Simulation summary

initially bare Ge(100), with buckled dimers (p(2×2)), after adsorbing 12.5 I per nm², reaction 1/2 I2(g) → I(surface), 1.28 nm² cell / r²SCAN+rVV10 (remark: this method missed its lab check on metals; a lower structure may exist; a rebuilt layer, which a real surface needn't reach) / mean differential reaction energy over the range from zero to this coverage: -1.00 eV / mean reaction energy between 9.4 nm⁻² and this coverage: -0.53 eV
initially bare amorphous Al2O3, after replacing 9.9 O per nm² by S, reaction O(surface) + H2S(g) → S(surface) + H2O(g), 1.11 nm² cell / HSE06//r²SCAN+rVV10 (remark: not checked against measurements; a rebuilt layer, which a real surface needn't reach; one patch of a glass that a learned potential made; the slab may be too thin) / mean differential reaction energy over the range from zero to this coverage: 0.65 eV / mean reaction energy between 7.2 nm⁻² and this coverage: 0.85 eV
silicon (100) surface, initially bare with p(2×2) buckled dimers, with 1.7 × 10¹⁴ I atoms/cm² adsorbed, reaction 1/2 I2(g) → I(surface), 1.18 nm² surface cell / RPA@PBEsol//r²SCAN+rVV10 (remark: r2SCAN+rVV10 missed its lab check on metals) / mean differential reaction energy over the range from zero to this coverage: -1.91 eV
N-adsorbed Al(100) (θ = 12.6 N/nm², initially adsorbate-free surface), reaction N(g) → N(surface), 1.27 nm² surface cell / RPBE//r²SCAN+rVV10 (remark: r2SCAN+rVV10 missed its lab check; a rebuilt layer, which a real surface needn't reach) / mean differential reaction energy over the range from zero to this coverage: -6.68 eV
initially bare GaAs(110), after adsorbing 2.2 O per nm², reaction H2O(g) → O(surface) + H2(g), 1.35 nm² cell / HSE06//r²SCAN+rVV10 (remark: r2SCAN+rVV10 missed its lab check on metals; a rebuilt layer, which a real surface needn't reach) / mean differential reaction energy over the range from zero to this coverage: 0.26 eV
initially bare Ir(100), after adsorbing 6.8 S per nm², reaction 1/2 S2(g) → S(surface), 1.18 nm² cell / r²SCAN+rVV10 (remark: this method missed its lab check) / mean differential reaction energy over the range from zero to this coverage: -3.59 eV / mean reaction energy between 3.4 nm⁻² and this coverage: -3.32 eV
hydroxyl-terminated cubic bixbyite Y$_{2}$O$_{3}$(111) carrying 3.1 bridging OH groups per nm², after 0.5 OH groups per nm² were each replaced by one Br, reaction OH(surface) + HBr(g) → Br(surface) + H2O(g), 1.94 nm² surface cell / HSE06//r²SCAN+rVV10 (remark: not checked against measurements) / mean differential reaction energy over the range from zero to this coverage: -1.24 eV
SrO-terminated, hydroxylated and reconstructed tetragonal SrTiO$_{3}$(001) surface with two-Sr-bridging OH and lattice OH, after uptake of 3.3 HCl per nm², reaction HCl(g) → HCl(surface, split or whole), 1.21 nm² surface cell / HSE06//r²SCAN+rVV10 (remark: not checked against measurements; a rebuilt layer, which a real surface needn't reach) / mean differential reaction energy over the range from zero to this coverage: -1.70 eV / mean reaction energy between 1.7 nm⁻² and this coverage: -1.55 eV
S-adsorbed Rh(100) (θ = 10.5 S/nm², initially adsorbate-free surface), reaction 1/2 S2(g) → S(surface), 1.15 nm² surface cell / rev-vdW-DF2//r²SCAN+rVV10 (remark: r2SCAN+rVV10 missed its lab check; a rebuilt layer, which a real surface needn't reach; r2SCAN+rVV10's magnetism here may be an artefact) / mean differential reaction energy over the range from zero to this coverage: -2.64 eV / mean reaction energy between 7.0 nm⁻² and this coverage: -0.90 eV
β-Si$_{3}$N$_{4}$(10$\bar{1}$0) with 4.5 NH$_{2}$ per nm² and 4.5 NH per nm², after exchanging 1.5 NH$_{2}$ per nm² for F, reaction NH2(surface) + HF(g) → F(surface) + NH3(g), 1.32 nm² surface cell / HSE06//r²SCAN+rVV10 (remark: not checked against measurements) / mean differential reaction energy over the range from zero to this coverage: -1.15 eV / mean reaction energy between 0.8 nm⁻² and this coverage: -1.14 eV
fluorinated anatase TiO2(101), with 5.2 terminal F and 5.2 bridging F per nm², after adsorbing 1.7 HF per nm², reaction HF(g) → HF(surface, split or whole), 1.16 nm² surface cell / RPBE//r²SCAN+rVV10 (remark: not checked against measurements; a rebuilt layer, which a real surface needn't reach) / mean differential reaction energy over the range from zero to this coverage: -0.42 eV / mean reaction energy between 0.9 nm⁻² and this coverage: -0.92 eV
GaN(10-10), with one OH on each top Ga and one H on each top N, after replacing 2.0 OH per nm² by Br, reaction OH(surface) + 1/2 Br2(g) → Br(surface) + 1/2 O2(g) + 1/2 H2(g), 0.99 nm² cell / RPBE//r²SCAN+rVV10 (remark: not checked against measurements) / mean differential reaction energy over the range from zero to this coverage: 1.39 eV